{"compound": "gas-phase reaction InBr3(NH2Me) → InBr3 + MeNH2", "method": "PBE0-D3(BJ)", "In-N distance to the leaving ligand in the reactant [Å]": 2.282, "total Wiberg-Mayer bond order to the leaving ligand": 0.39, "relaxed force constant of the bond that breaks [N/m]": 103, "Bader charge on the leaving ligand in the reactant [e]": 0.15, "electronic dissociation energy to unrelaxed fragments [kJ/mol]": 149}
{"compound": "gas-phase reaction InCl2(NEt2) → InCl2 + NEt2", "method": "PBE0-D3(BJ)", "In-N distance to the leaving ligand in the reactant [Å]": 1.996, "total Wiberg-Mayer bond order to the leaving ligand": 0.95, "relaxed force constant of the bond that breaks [N/m]": 274, "Bader charge on the leaving ligand in the reactant [e]": -0.43, "electronic dissociation energy to unrelaxed fragments [kJ/mol]": 237}
{"compound": "gas-phase reaction In(acnac) → In + acnac", "system": "acnac: 4-methylamino-3-penten-2-onato", "method": "PBE0-D3(BJ)", "In-N distance to the leaving ligand in the reactant [Å]": 2.305, "In-O distance to the leaving ligand in the reactant [Å]": 2.188, "total Wiberg-Mayer bond order to the leaving ligand": 0.98, "Bader charge on the leaving ligand in the reactant [e]": -0.69, "electronic dissociation energy to unrelaxed fragments [kJ/mol]": 414}
{"compound": "gas-phase reaction In(NEtMe) → In + NEtMe", "method": "PBE0-D3(BJ)", "In-N distance to the leaving ligand in the reactant [Å]": 2.100, "total Wiberg-Mayer bond order to the leaving ligand": 0.95, "relaxed force constant of the bond that breaks [N/m]": 213, "Bader charge on the leaving ligand in the reactant [e]": -0.59, "electronic dissociation energy to unrelaxed fragments [kJ/mol]": 256}
{"compound": "gas-phase reaction In(NH2)2(NMe2) → In(NH2)2 + NMe2", "method": "PBE0-D3(BJ)", "In-N distance to the leaving ligand in the reactant [Å]": 2.014, "total Wiberg-Mayer bond order to the leaving ligand": 0.86, "relaxed force constant of the bond that breaks [N/m]": 292, "Bader charge on the leaving ligand in the reactant [e]": -0.54, "electronic dissociation energy to unrelaxed fragments [kJ/mol]": 240}
{"compound": "gas-phase reaction InH2(NHtBu) → InH2 + NHtBu", "method": "PBE0-D3(BJ)", "In-N distance to the leaving ligand in the reactant [Å]": 2.016, "total Wiberg-Mayer bond order to the leaving ligand": 1.04, "relaxed force constant of the bond that breaks [N/m]": 294, "Bader charge on the leaving ligand in the reactant [e]": -0.53, "electronic dissociation energy to unrelaxed fragments [kJ/mol]": 304}
{"compound": "gas-phase reaction InMe2(NHiPr) → InMe2 + NHiPr", "method": "PBE0-D3(BJ)", "In-N distance to the leaving ligand in the reactant [Å]": 2.027, "total Wiberg-Mayer bond order to the leaving ligand": 0.96, "relaxed force constant of the bond that breaks [N/m]": 279, "Bader charge on the leaving ligand in the reactant [e]": -0.57, "electronic dissociation energy to unrelaxed fragments [kJ/mol]": 303}
{"compound": "gas-phase reaction InMe2(NiPr2) → InMe2 + NiPr2", "method": "PBE0-D3(BJ)", "In-N distance to the leaving ligand in the reactant [Å]": 2.040, "total Wiberg-Mayer bond order to the leaving ligand": 0.94, "relaxed force constant of the bond that breaks [N/m]": 264, "Bader charge on the leaving ligand in the reactant [e]": -0.55, "electronic dissociation energy to unrelaxed fragments [kJ/mol]": 276}